Calculations on orthorhombic LiCsO in No. 64 with HSE06 hybrid DFT yield a calculated monolayer band gap of 1.78 eV.
Calculations on Cd_{As} in chalcopyrite CdSiAs₂ (at the chemical potential limit most favorable to the defect) with r2SCAN with HSE06 band edges yield a midgap formation energy of 1.77 eV.
Calculations on rhombohedral CuCa₂Si in No. 160 with r2SCAN+rVV10 yield a total magnetic moment per atom of 0.1 Bohr magnetons per atom.
Calculations on the (01-1) surface of La8Cu3O16 in P1 (ending in La over O and O, from the bulk band edges) with HSE06 hybrid DFT yield a conduction band minimum below the vacuum level of 3.3 eV.
With r2SCAN+rVV10 with HSE06 band edges, we obtain for Vac_{Al} in cubic AlIn₇As₈ in No. 216 (at the chemical potential limit most favorable to the defect) (remark: further charges may be stable) a formation energy E_f of the defect with charge +1 for a Fermi level at the top of the valence band of 2.16 eV, a formation energy E_f of the defect with charge 0 for a Fermi level at the top of the valence band of 2.78 eV, a formation energy E_f of the defect with charge -1 for a Fermi level at the top of the valence band of 3.51 eV and a formation energy E_f of the defect with charge -3 for a Fermi level at the top of the valence band of 4.23 eV.
With r2SCAN with HSE06 band edges, we obtain for O vacancy in ZnZrNb2O8 in P2 (site 2e at 0.28 0.8 0.81) (remark: further charges may be stable) a (2+/+) charge transition level above the VBM of 3.59 eV, a (2+/+) charge transition level below the CBM of 1.26 eV, a (+/0) charge transition level above the VBM of 3.72 eV and a (+/0) charge transition level below the CBM of 1.14 eV.
Calculations on Vac_{Te} in chalcopyrite GaAgTe₂ with r2SCAN+rVV10 with HSE06 band edges yield a (2+/0) charge transition level above the VBM of 0.04 eV, a (2+/0) charge transition level below the CBM of 1.20 eV, a (0/-) charge transition level above the VBM of 0.64 eV, a (0/-) charge transition level below the CBM of 0.61 eV, a (-/2-) charge transition level above the VBM of 0.81 eV and a (-/2-) charge transition level below the CBM of 0.44 eV.
With r2SCAN meta-GGA, we obtain for orthorhombic Nb₂CaO₄(110) surface in No. 57 (terminated by 2 Nb, with 4 O and Ca beneath) a Δz of surface Nb (positive away from the slab center) of -0.02 angstrom.
Calculations on tetragonal Ru₅Nb₃B₂(210) surface in No. 127 (Ru₂B₂-terminated, with Ru beneath) with r2SCAN meta-GGA yield an electron work function of 4.6 eV.
Calculations on the (0001) surface of ScInS2 in P63/mmc (ending in half a plane of In over S, from the bulk band edges) with HSE06 hybrid DFT yield a conduction band minimum below the vacuum level of 3.4 eV.
Calculations on monoclinic Si₂TeSe₃(201̄) surface in No. 8 (Se-terminated, with Se and 2 Si beneath, from the bulk band edges) with r2SCAN+rVV10 yield a conduction band minimum below the vacuum level of 4.3 eV.
With r2SCAN meta-GGA, we obtain for orthorhombic IrScGe(101) surface in No. 62 (ScGe-terminated, with Sc beneath) a direction-averaged surface stress (tensile positive) of 0.1 N/m.
With r2SCAN+rVV10, we obtain for the (100) surface of C4H14F2N2O10P2U2 in P-1 (ending in O over half a plane of F and H, from the bulk band edges) an ionization potential of 7.8 eV.
With HSE06 hybrid DFT, we obtain for monoclinic Y₁₃Gd₃O₂₄(110) surface in No. 5 (O-terminated, with YO beneath, from the bulk band edges) an ionization potential of 5.9 eV.
Calculations on Cl_{O} in wollastonite (CaSiO₃) in No. 2 (2i Wyckoff site with reduced coordinates (0.24, 0.63, 0.52)) with HSE06 hybrid DFT yield a (+/-) charge transition level above the VBM of 4.97 eV and a (+/-) charge transition level below the CBM of 1.70 eV.
With r2SCAN+U, we obtain for the (110) surface of MnGa2F6 in C2/c (ending in MnF over 2 F, from the bulk band edges) a conduction band minimum below the vacuum level of 2.0 eV.
Calculations on Se_{Cl} in monoclinic C₇H₆Cl₂N₄ in No. 14 (atomic position 4e: 0.39, 0.1, 0.78) with r2SCAN+rVV10 with HSE06 band edges yield a zero-phonon energy for hole capture at a centre of charge -1 of 2.35 eV, a relaxation energy for hole capture in charge state -1 of 0.22 eV, an average phonon energy ⟨ħω⟩ for hole trapping at a defect of charge -1 of 97 meV, a classical barrier for nonradiative hole capture in charge state -1 of 5.20 eV, an emission peak energy for radiative hole capture in charge state -1 of 2.13 eV and an emission bandwidth at 300 K for hole capture by a center of charge -1 of 0.35 eV.
With r2SCAN with HSE06 band edges, we obtain for N_{In} in orthorhombic AlInN₂ in No. 33 (μ_i fixed by the host's decomposition phases) a formation energy E_f of the defect with charge +2 for a Fermi level at the top of the valence band of 4.38 eV, a formation energy E_f of the defect with charge +1 for a Fermi level at the top of the valence band of 5.78 eV, a formation energy E_f of the defect with charge 0 for a Fermi level at the top of the valence band of 6.78 eV, a formation energy E_f of the defect with charge -1 for a Fermi level at the top of the valence band of 9.26 eV and a formation energy E_f of the defect with charge -2 for a Fermi level at the top of the valence band of 12.13 eV.
With r2SCAN with HSE06 band edges, we obtain for N_{O} in double perovskite WCaSr₂O₆ in No. 14 (atomic position 4e: 0.27, 0.73, 0.45) (remark: further charges may be stable) a (3+/2+) charge transition level above the VBM of 0.78 eV, a (3+/2+) charge transition level below the CBM of 3.85 eV, a (2+/0) charge transition level above the VBM of 1.96 eV, a (2+/0) charge transition level below the CBM of 2.67 eV, a (0/-) charge transition level above the VBM of 1.96 eV and a (0/-) charge transition level below the CBM of 2.66 eV.
Calculations on triclinic Nb₃Y₁₁O₂₄(121̄) surface in No. 1 (O-terminated, with O, O and 5 O beneath, from the bulk band edges) with HSE06 hybrid DFT yield an ionization potential of 7.1 eV.
With r2SCAN meta-GGA, we obtain for the dilute limit of Ba doping in orthorhombic AlCu₃ in No. 59 (remark: it replaces Al) a solution energy referenced to the solute chemical potential at saturation of 4.09 eV and a volume change of 24.6 Å³ per solute atom.
Calculations on Vac_{Se} in monoclinic GaInAg₂Te₂Se₂ in No. 5 with HSE06 hybrid DFT (remark: further charges may be stable) yield a (2+/0) charge transition level above the VBM of 0.41 eV and a (2+/0) charge transition level below the CBM of 0.74 eV.
With DD-RSH-CAM, we obtain for I_{Se} in monoclinic AuCuSe₄ in No. 11 (atomic position 2e: 0.65, 0.25, 0.07) (remark: further charges may be stable) a (+/0) charge transition level above the VBM of 0.38 eV and a (+/0) charge transition level below the CBM of 0.02 eV.
With r2SCAN meta-GGA, we obtain for a Zn_{In}-Vac_{In} pair in bixbyite In₂O₃ a binding energy (Zn_{In}′ + Vac_{In}× -> (Zn_{In}–Vac_{In})′, energy released on pairing) of 0.48 eV.